| Crystal | Symmetry | Case | Theory | Remark | Result |
|---|---|---|---|---|---|
| reaction Ni(iPr-amd)* + H* → Ni* + HiPr-amd* on Al-terminated NiAl(100) | - | HiPr-amd: N,N'-diisopropylacetamidine, iPr-amd: N,N'-diisopropylacetamidinate | rev-vdW-DF2 | - | breaking Ni-N bond distance at the TS 2.45 Å; forming N-H bond distance at the TS 1.49 Å; imaginary frequency of the transition state (magnitude, rigid slab) 1260 1/cm; net Bader charge of the adsorbate at the transition state -3.49 e; ZPE correction to the forward barrier -0.04 eV |
| single Zn adatom on the Rh(100) surface | - | - | RPBE | the same calculation in r2SCAN+rVV10 missed its lab check on barriers | hopping diffusion barrier E_hop along the lowest-barrier direction 0.504 eV |
| TaSi₂ (tantalum disilicide) | #180 | Ta-site Be (Be_Ta), rich limits from the elemental reference phases or the onset of spontaneous vacancy formation, neglecting secondary compound phases | optB86b-vdW on r2SCAN geometries | not checked against measurements | solution energy of Be under Ta-rich conditions, relative to bulk Be 3.33 eV; solution energy of Be under Si-rich conditions, relative to bulk Be 1.97 eV |
| amorphous-phase Ga₂O₃ | - | Ga atom (bonded to 5 O; 2.54 Å from the defect) at interstitial H (charge -1; as a hydroxyl; nearest metals Ga at 2.5 Å, Ga at 2.5 Å, Ga at 2.7 Å, Ga at 3.2 Å and Ga at 3.2 Å) | r²SCAN | such values missed their lab check; a learned potential made the glass; metals trap two of the electrons | C_Q (e²qQ/h) of ⁷¹Ga -14.9 MHz; asymmetry parameter η of the electric field gradient tensor 0.77 |
| bare Ge(100), with buckled dimers (p(2×2)) | - | reaction Ta(NMe2)5 → Ta(NMe2)4* + NMe2* (dissociative adsorption), 1.28 nm² cell | rev-vdW-DF2//r2SCAN+rVV10 | r2SCAN+rVV10 missed its lab check on barriers | activation energy from the adsorbed state 0.33 eV; apparent barrier referenced to separated reactants -0.66 eV; barrier for the reverse reaction 0.78 eV; max(E_j − E_i) over all states i and later states j of the reaction path 0.33 eV |
| InN (P63mc) with Se on 1.39% of the N sites (4.5×10²⁰ cm⁻³) | - | periodic array of neutral dopants, at the undoped r2SCAN lattice, no spin-orbit coupling | LAK on r2SCAN geometries | not checked against measurements | E_F − E_C (rigid-band approximation, undoped host at the same electron concentration) 1.178 eV; rigid-band density of states at the Fermi level of the undoped host at the same electron concentration 1e+21 per eV per cm³ |
| non-crystalline In–Ga–Zn oxide with [In]:[Ga]:[Zn] = 3:1:1 | - | O atom (neighbours Zn at 1.90 Å (which has 4 O), Zn at 1.91 Å (5 O), In at 2.01 Å (4 O); 1.8 Å from the defect) at an O vacancy with one H 4.0 Å away (charge -1; as H on metal; the missing O was bonded to 2 In and 2 Zn; the metals nearest to the vacant site are Ga at 1.6 Å, In at 1.6 Å, Zn at 2.1 Å, Ga at 3.2 Å and Zn at 3.4 Å) | r²SCAN | such values missed their lab check; a learned potential made the glass; it may ionize in a larger cell; metals trap two of the electrons, and in HSE06 such forms are almost never as stable as charge +1 | ¹⁷O QCC (C_Q) 5.26 MHz; asymmetry parameter η of the electric field gradient tensor 0.15 |
| cristobalite-like germanium diselenide | #122 | Ge-site Bi (Bi_Ge) | HSE | a charge may not be stable; this method missed its lab check on levels | spectral width of the emission at T = 300 K (e⁻ capture, initial q = 0) 0.39 eV |